First-principles data

4H-SiC (P6_3mc, No. 186), Cl–As complex (Cl(C)–As(Si)), 4H polytype, charge -1, spin 1/2, on the hexagonal site of C and the hexagonal site of Si, about C1 symmetry, nucleus: Si with 3 C at 1.83 to 1.84 Å and 1 Cl at 2.40 Å, with the most spin; DD-PBE0 on HSE06 geometries (remark: the isotropic part lacks core polarization); A_iso(²⁹Si): -78.2 MHz; A_dip(²⁹Si) (A∥ = A_iso + 2A_dip): -37.1 MHz
diamond cubic Si, Mn–Au complex (Mn(i)–Au(Si)), charge -1, spin 5/2, about C3v symmetry, nucleus: Si with 4 Si at 2.36 to 2.44 Å and 1 Mn at 2.73 Å, 2.73 Å from the atom with the most spin, mean of 3 alike; PBEsol on HSE06 geometries (remark: not a gapped ground state in this method; sensitive to the k-mesh; the isotropic part lacks core polarization); A_iso(²⁹Si): -0.95 MHz; A_dip(²⁹Si) (A∥ = A_iso + 2A_dip): -1.24 MHz